When PdAg2Se in Cmcm (-1.5% biaxial strain in the (001) plane) is calculated with DFT-HSE06, the density of states within about 0.2 eV of the Fermi level is 0.093 states/eV per atom.
We ran DFT-r2SCAN on NiRu6Al in P4/mmm and found that its density of states within about 0.2 eV of the Fermi level is 1.200 states/eV per atom, its shear modulus (Hill average) is 122.4 GPa, its Young's modulus (Hill average) is 321.0 GPa, its elastic constant C11 is 395.8 GPa, its elastic constant C12 is 237.2 GPa and its elastic constant C13 is 221.3 GPa.
When CdV2S6 in C2/m is calculated with r2SCAN+D3(BJ) (remark: doubtful), the density of states within about 0.2 eV of the Fermi level is 0.323 states/eV per atom.
We ran DFT-HSE06 on MgNi4Sb2 in R-3m (remark: doubtful: it relaxed to a cell whose proportions differ from the given one's by over 8%) and found that its density of states within about 0.2 eV of the Fermi level is 0.459 states/eV per atom.
When epsilon-NbN in P6_3/mmc (under an applied pressure of 3 GPa) is calculated with DFT-r2SCAN, the density of states within about 0.2 eV of the Fermi level is 0.545 states/eV per atom.
We ran mBEEF on TaTiMoPd in P4mm (constrained to the HfTiMoPd lattice) and found that its density of states within about 0.2 eV of the Fermi level is 0.754 states/eV per atom and its mean Fermi velocity is 3.554 10⁵ m/s.
When LaSn in Cmcm is calculated with r2SCAN+SOC, the density of states within about 0.2 eV of the Fermi level is 0.744 states/eV per atom and the mean Fermi velocity is 3.476 10⁵ m/s.
We ran AM05 on Mg3Lu4Al in P4/mmm (+2.4% biaxial strain in the (001) plane) and found that its density of states within about 0.2 eV of the Fermi level is 0.869 states/eV per atom.
When EuAuBi in P63/mmc is calculated with PBEsol+SOC (remark: doubtful: the average over energy may be far from the value at the Fermi level itself, and can even change the other way), the density of states within about 0.2 eV of the Fermi level is 1.530 states/eV per atom.
When Ta4Os in I4/m is calculated with HISS+SOC, the density of states within about 0.2 eV of the Fermi level is 0.451 states/eV per atom.
When Mg2Y3 in P4/mmm (under an applied pressure of 1.5 GPa) is calculated with optPBE-vdW, the density of states within about 0.2 eV of the Fermi level is 1.303 states/eV per atom.
Experimentally, CoNi (Fm-3m) has an ordered moment of 1.8 μB (for Co, neutron diffraction). We ran optB86b-vdW on CoNi in R-3m and found that its density of states within about 0.2 eV of the Fermi level is 1.118 states/eV per atom, its mean Fermi velocity is 3.326 10⁵ m/s, its spin polarisation near the Fermi level is -72.02 %, its largest spin moment on one atom is 1.599 μB and its energy relative to the P4/nmm structure is 9.84 meV/atom.
When Cu8AgAu in P2/m is calculated with DFT-r2SCAN, the density of states within about 0.2 eV of the Fermi level is 0.273 states/eV per atom.
When ZrTa2Si2 in P4/mbm is calculated with DFT-r2SCAN, the density of states within about 0.2 eV of the Fermi level is 0.208 states/eV per atom.
We ran MN12-SX on Hf5AlC2 in P-6m2 and found that its density of states within about 0.2 eV of the Fermi level is 0.253 states/eV per atom.
When Ba2Pd4AuSb3 in P-4m2 is calculated with WC, the density of states within about 0.2 eV of the Fermi level is 0.505 states/eV per atom.
We ran DFT-PBEsol on In2Al2P3Sb in R3m ((11-20) plane strained biaxially by -2%) and found that its density of states within about 0.2 eV of the Fermi level is 0.089 states/eV per atom, its energy relative to the unstrained cell is 7.443 meV/atom and its mean in-plane stress, positive in tension is -2.351 GPa.
When CoPt6Sn in P4/mmm (+2% biaxial strain in the (001) plane) is calculated with DFT (LDA), the density of states within about 0.2 eV of the Fermi level is 1.318 states/eV per atom, the spin polarisation near the Fermi level is -41.59 % and the largest spin moment on one atom is 2.091 μB.
When CaRuC in P4/nmm (under an applied pressure of 3 GPa) is calculated with DFT (LDA), the density of states within about 0.2 eV of the Fermi level is 0.466 states/eV per atom.
We ran WC on Sc2InS in R-3m (-3% uniaxial strain parallel to [1-100]) and found that its density of states within about 0.2 eV of the Fermi level is 0.521 states/eV per atom and its mean Fermi velocity is 3.911 10⁵ m/s.
We ran DFT-PBEsol on BaPd5 in P6/mmm and found that its density of states within about 0.2 eV of the Fermi level is 0.937 states/eV per atom.
We ran DFT-PBEsol on MnNi2Co in I4/mmm and found that its density of states within about 0.2 eV of the Fermi level is 1.373 states/eV per atom, its mean Fermi velocity is 1.983 10⁵ m/s, its spin polarisation near the Fermi level is 30.39 %, its shear modulus (Hill average) is 106.2 GPa, its Young's modulus (Hill average) is 270.7 GPa and its elastic constant C11 is 256.0 GPa.
When cubic Laves phase TaCo2 is calculated with HLE17, the density of states within about 0.2 eV of the Fermi level is 0.895 states/eV per atom, the spin polarisation near the Fermi level is 6.39 % and the largest spin moment on one atom is 1.477 μB.
When La2Ir3CuGa4 in P-4m2 ((110) in-plane biaxial strain of +2%, no out-of-plane cell relaxation) is calculated with optPBE-vdW, the density of states within about 0.2 eV of the Fermi level is 0.726 states/eV per atom.
We ran WC on WIr2Co in I4/mmm and found that its density of states within about 0.2 eV of the Fermi level is 0.785 states/eV per atom, its mean Fermi velocity is 3.814 10⁵ m/s, its spin polarisation near the Fermi level is -12.73 % and its largest spin moment on one atom is 1.246 μB.
We ran OFR2 on RbTiBr3 in P6_3/mmc and found that its density of states within about 0.2 eV of the Fermi level is 0.545 states/eV per atom and its spin polarisation near the Fermi level is 80.61 %.
We ran SG4 on Ti2InTe4 in P2/m (constrained to the Zr2InTe4 lattice) and found that its density of states within about 0.2 eV of the Fermi level is 0.904 states/eV per atom.
When HfAuAg in I4mm is calculated with DFT-PBEsol, the density of states within about 0.2 eV of the Fermi level is 0.509 states/eV per atom, the mean Fermi velocity is 2.454 10⁵ m/s, the elastic constant C11 is 165.2 GPa, the elastic constant C12 is 172.4 GPa, the elastic constant C13 is 119.0 GPa and the elastic constant C33 is 264.9 GPa.
We ran TM on Zr2Sn in P4/nmm (constrained to the Zr2Ge lattice) and found that its density of states within about 0.2 eV of the Fermi level is 0.601 states/eV per atom.
We ran DFT (LDA) on Co2PtNi2Al3 in Pmm2 and found that its density of states within about 0.2 eV of the Fermi level is 0.601 states/eV per atom.
We ran DFT (LDA) on Sc2NiCu2 in I4/mmm and found that its density of states within about 0.2 eV of the Fermi level is 0.527 states/eV per atom.
When Co2NiAg in P21/m is calculated with DFT-r2SCAN, the density of states within about 0.2 eV of the Fermi level is 0.892 states/eV per atom, the spin polarisation near the Fermi level is -67.43 % and the largest spin moment on one atom is 1.941 μB.